First-principles data

orthorhombic Au3Ag2BiIn2 (space group Fmmm, #69) was studied in PET-OMat-S (machine-learned potential) (remark: doubtful: the cell and its end members may not have kept one structure), where its energy of mixing from Au3Ag3In2 and Au3Bi3In2 in the Pmmm structure equals 29.20 meV/atom.
Within r2SCAN, orthorhombic Au3AgBi2In2 (space group Pmmm, #47) (remark: doubtful: it includes the strain energy of another functional's geometry) is found to have an energy of mixing from Au3Ag3In2 and Au3Bi3In2 in the Pmmm structure of 52.32 meV/atom.